Computed values

| Crystal | Symmetry | System | Method | Remark | Result |
|---|---|---|---|---|---|
| rhombohedral AgScSSe | #166 | - | DFT (PBEsol) | - | lowest zone-centre optic mode frequency (negative when imaginary) 66.48 cm-1 |
| tetragonal Ni2SrAs2 | #139 | under biaxial strain of +3% in the (100) plane, other dimensions fixed | optB88-vdW | - | density of states within about 0.2 eV of the Fermi energy 0.662 states/eV per atom; total energy per atom referenced to zero strain 15.28 meV/atom; mean in-plane stress (negative in compression) 4.193 GPa |
| rhombohedral SnPbTe2 | #160 | uniaxially strained by +1.2% along [1-100] | HISS | - | calculated lowest direct bandgap 1.490 eV; total energy per atom referenced to zero strain 0.606 meV/atom; longitudinal stress in uniaxial tension (+) or compression (−) 0.458 GPa |
| monoclinic BiTeS | #12 | - | DFT-LDA | - | enthalpy of formation -0.27 eV atom⁻¹ |
| β-ZrSi | #63 | uniaxially strained by +1.2% along [010] | HSE06 hybrid DFT | without LO-TO splitting | top zone-centre optical mode 401 cm-1 |
| monoclinic RhBa4AsBrCl | #10 | uniaxially strained by +2% along [010] | r2SCAN+D3(BJ) | doubtful | average ε∞ 6.472; polarization-averaged long-wavelength refractive index 2.544 |
| trigonal Al2GaSb3 | #156 | 6 GPa | r2SCAN meta-GGA | - | cell volume per atom 26.8 A^3/atom |
| Si5Ge | I-4m2 | - | PET-MAD-S 1.6 (machine-learned potential) | - | cell volume per atom 20.6 A^3/atom |
| cubic NiIrBa2O6 | #225 | - | PET-OMat-S (machine-learned potential) | - | cell volume per atom 13.6 A^3/atom |
| tetragonal Ga4AsPSb2 | #82 | uniaxially strained by +1.5% along [100] | DFT-LDA | - | lowest zone-centre optic mode frequency (negative when imaginary) 67.46 cm-1 |
| hexagonal PtZr6Si2 | #189 | - | r2SCAN meta-GGA | - | electrical resistivity at 300 K 77.6 μΩ·cm |
| orthorhombic BiCoS | #31 | (010)-plane biaxial strain: +1.5% | HSE06 hybrid DFT | - | lowest zone-centre optic mode frequency (negative when imaginary) 88.21 cm-1 |
| CdI2-type NiO2 | - | uniaxially strained by -1.6% along [1-100] | SevenNet-0+D3(BJ) (machine-learned potential) | - | lowest zone-centre optic mode frequency (negative when imaginary) 363.9 cm-1 |
| monoclinic W3Mo3Nb4Ta2 | #8 | - | TM | - | density of states within about 0.4 eV of the Fermi energy 0.767 states/eV per atom |
| tetragonal CdBeGeS4 | #82 | - | DFT (PBEsol) | - | low-frequency dielectric constant 9.7 |
| orthorhombic Sb2GeO5 | #36 | - | r2SCAN meta-GGA | - | mass density 5.729 g/cm3; mean nearest-neighbor separation 1.865 Å; unit-cell parameter a 16.58 Å; b 5.123 Å; lattice constant c 5.408 Å; mean Sb-site bond distance (CN = 6) 2.376 Å |
| tetragonal Cu3Ti | #123 | - | DFT (PBEsol) | - | calculated bandgap energy 0.00 eV |
| Ba2CuAgN | P4/mmm | - | SOGGA | - | cell volume per atom 23.5 A^3/atom |
| monoclinic AlNaP2S6 | #5 | - | r2SCAN+D3(BJ) | - | cell volume per atom 20.6 A^3/atom |
| orthorhombic Cu2CaO4 | #53 | - | DFT (PBEsol) | - | cell volume per atom 12.1 A^3/atom |
| orthorhombic InAlAsBi | #59 | same cell size and shape as InAlAsSb | DFT (PBEsol) | - | calculated bandgap energy 0.00 eV |
| rhombohedral ScLuSe2 | #166 | - | PET-MAD-S 1.6 (machine-learned potential) | - | enthalpy of formation -1.83 eV atom⁻¹ |
| ScZnGaGe | Pmmm | - | DFT (PBEsol) | - | bulk modulus K 88 GPa |
| tetragonal AgBa2SbO6 | #87 | - | r2SCAN meta-GGA | - | enthalpy of formation -1.90 eV atom⁻¹ |
| trigonal MgCd5S4Se2 | #164 | - | PET-OMAD-S (machine-learned potential) | - | lowest zone-centre optic mode frequency (negative when imaginary) 41.14 cm-1 |
| trigonal Cs3ClBr2 | #164 | - | DFT-LDA | - | bulk modulus K 20 GPa |
| rhombohedral InNi2Fe2 | #166 | - | DFT (PBEsol) | - | bulk modulus K 168 GPa |
| monoclinic TlAuBr4 | #12 | (010)-plane biaxial strain: -0.75% | DFT-LDA | doubtful: differences from other cells or methods may come from unequal k-meshes, smearings or other settings | lowest zone-centre optic mode frequency (negative when imaginary) 37.47 cm-1 |
| trigonal HgMn5S2Te4 | #156 | same cell size and shape as Cd5HgS2Te4 | HISS | - | calculated bandgap energy 1.16 eV |
| monoclinic SnMg3SrN4 | #8 | (001)-plane biaxial strain: +2.25% | rMS-RPBEl | - | total energy per atom referenced to zero strain 6.144 meV/atom; mean in-plane stress (negative in compression) 3.061 GPa |
| rhombohedral CrInO2 | #166 | (11-20)-plane biaxial strain: +1.5% | DFT (PBEsol) | - | density of states within about 0.2 eV of the Fermi energy 0.387 states/eV per atom; average band velocity magnitude at EF 2.560 10⁵ m/s; largest single-site spin moment (m_max) 2.452 μB; total energy per atom referenced to zero strain 4.704 meV/atom; mean in-plane stress (negative in compression) 3.693 GPa |
| Rh3Pt3Au2Zn4 | I4/mmm | - | DFT (PBEsol) | - | bulk modulus K 208 GPa |